Simulation summary

SiH3OC(CF3)(CHC(CF3)(O))* → hfac* + SiH3* on Ir(111), hfac: hexafluoroacetylacetonate by harmonic transition-state theory on optB88-vdW//rev-vdW-DF2 (remark: the same calculation in rev-vdW-DF2 missed its lab check on barriers; the path may rise further; it probably has a faster way to split; only an estimate, as no saddle converged; further bonds break past the saddle) → log10 of the forward rate constant in s⁻¹ at 200 °C 10.8, log10 of the forward rate constant in s⁻¹ at 300 °C 11.1, log10 of the forward rate constant in s⁻¹ at 400 °C 11.2, log10 of the site-normalized backward rate constant in s⁻¹ at unit coverages, 300 °C -3.5, log10 γ at 300 °C, γ = reaction probability per gas-surface collision -4.3
reaction Rh(EtCp)* → Rh* + (EtCp)* on Rh(100) by harmonic transition-state theory on RPBE//rev-vdW-DF2 (remark: DFT didn't follow the whole path) → log10 of the forward rate constant in s⁻¹ at 200 °C -5.1, log10 of the forward rate constant in s⁻¹ at 300 °C -2.1, log10 of the forward rate constant in s⁻¹ at 400 °C 0.0, log10 of the site-normalized backward rate constant in s⁻¹ at unit coverages, 300 °C -0.6
the reaction Al(CH3CH(CH2)CH3)2* + RuF5* → Al(CH3CH(CH2)CH3)2F* + RuF4* on Al/Ru-terminated RuAl(110) by harmonic transition-state theory on optB88-vdW//rev-vdW-DF2 (remark: the same calculation in rev-vdW-DF2 missed its lab check on barriers; a lower minimum lies just before the saddle) → log10(kf/s⁻¹) at 200 °C, per site at unit coverages 11.4, log10(kf/s⁻¹) at 300 °C, per site at unit coverages 11.7, log10(kf/s⁻¹) at 400 °C, per site at unit coverages 12.0
dissociation of adsorbed CH3CH(CH3)NCHCHNC(CH2)CH3 into CH3C(CH2)NCHCHNC(CH3)CH3* and H* on Al-terminated NiAl(100) by harmonic transition-state theory on optB88-vdW//rev-vdW-DF2 (remark: the same calculation in rev-vdW-DF2 missed its lab check on barriers) → log10 of the forward rate constant in s⁻¹ at 200 °C 8.2, log10 of the forward rate constant in s⁻¹ at 300 °C 9.0, log10 of the forward rate constant in s⁻¹ at 400 °C 9.6, log10 of the site-normalized backward rate constant in s⁻¹ at unit coverages, 300 °C 5.1, log10 γ at 300 °C, γ = reaction probability per gas-surface collision 0.0
bond-breaking step CH3CH(CH3)OH* → CH3C(CH3)OH* + hydrogen adatom on ruthenium (0001) with a preadsorbed CH2CHCH2 density of 2.9 nm⁻², surface cell area 1.02 nm² by harmonic transition-state theory on r2SCAN+rVV10//rev-vdW-DF2 (remark: the same calculation in rev-vdW-DF2 missed its lab check on clean surfaces' barriers; may be too fast, as any rise to the separated fragments isn't counted) → log10 of the forward rate constant in s⁻¹ at 200 °C 3.6, log10 of the forward rate constant in s⁻¹ at 300 °C 5.1, log10 of the forward rate constant in s⁻¹ at 400 °C 6.1
surface reaction AlH3Cl* → AlH3* + Cl* on aluminum-terminated D023-ZrAl3(110) by harmonic transition-state theory on RPBE//rev-vdW-DF2 → log10 of the forward rate constant in s⁻¹ at 200 °C 11.3, log10 of the forward rate constant in s⁻¹ at 300 °C 11.6, log10 of the forward rate constant in s⁻¹ at 400 °C 11.8, log10 of the site-normalized backward rate constant in s⁻¹ at unit coverages, 300 °C 8.0
the reaction SiCl2F* → SiClF* + Cl* on Si-terminated HfSi(210) (axes b < c < a) by harmonic transition-state theory on RPBE//rev-vdW-DF2 → log10 of the forward rate constant in s⁻¹ at 200 °C 12.1, log10 of the forward rate constant in s⁻¹ at 300 °C 12.2, log10 of the forward rate constant in s⁻¹ at 400 °C 12.3, log10 of the site-normalized backward rate constant in s⁻¹ at unit coverages, 300 °C 10.0
reaction Hf(N(CH3)2)4(NH)* → Hf(HN(CH3)2)(N(CH3)2)3N* on Hf/N-terminated HfN(100) by harmonic transition-state theory on RPBE//rev-vdW-DF2 → log10 of the forward rate constant in s⁻¹ at 200 °C -4.6, log10 of the forward rate constant in s⁻¹ at 300 °C -1.7, log10 of the forward rate constant in s⁻¹ at 400 °C 0.3, log10 of the reverse rate constant in s⁻¹ at 300 °C 5.2
reaction CuI* + Al* → AlI* + Cu* on Al/Cu-terminated θ-CuAl2(101) by harmonic transition-state theory on r2SCAN+rVV10//rev-vdW-DF2 (remark: the same calculation in rev-vdW-DF2 missed its lab check on barriers) → log10(kf/s⁻¹) at 200 °C, per site at unit coverages 6.9, log10(kf/s⁻¹) at 300 °C, per site at unit coverages 7.9, log10(kf/s⁻¹) at 400 °C, per site at unit coverages 8.6, log10 of the site-normalized backward rate constant in s⁻¹ at unit coverages, 300 °C 9.9
bond-breaking step MoO2I2* → MoO2I* + iodine adatom on molybdenum (321) with a preadsorbed NH density of 12.6 nm⁻², surface cell area 1.11 nm² by harmonic transition-state theory on rev-vdW-DF2 (remark: this method missed its lab check on clean surfaces' barriers; it may split as it lands; may be too fast, as any rise to the separated fragments isn't counted) → log10 of the forward rate constant in s⁻¹ at 200 °C 8.2, log10 of the forward rate constant in s⁻¹ at 300 °C 9.0, log10 of the forward rate constant in s⁻¹ at 400 °C 9.6
the reaction SiCl3N(C(CH3)(NCH3))(CH3)* → Me-amd* + SiCl3* on Ni/Si-terminated NiSi(010) (axes b < a < c), Me-amd: N,N'-dimethylacetamidinate by harmonic transition-state theory on optB88-vdW//rev-vdW-DF2 (remark: the same calculation in rev-vdW-DF2 missed its lab check on barriers; a lower, chelated state may have been missed; the saddle is mainly another motion than the bond's breaking) → log10 of the forward rate constant in s⁻¹ at 200 °C 0.1, log10 of the forward rate constant in s⁻¹ at 300 °C 2.3, log10 of the forward rate constant in s⁻¹ at 400 °C 3.8
reaction Al(CH3)2(Cp)* → Al(CH3)(Cp)* + CH3* on Al/Cu-terminated η2-CuAl(001) (axes b < c < a) by harmonic transition-state theory on RPBE//rev-vdW-DF2 → log10 of the forward rate constant in s⁻¹ at 200 °C 12.5, log10 of the forward rate constant in s⁻¹ at 300 °C 12.5, log10 of the forward rate constant in s⁻¹ at 400 °C 12.5, log10 of the site-normalized backward rate constant in s⁻¹ at unit coverages, 300 °C 11.9, log10 γ at 300 °C, γ = reaction probability per gas-surface collision -4.3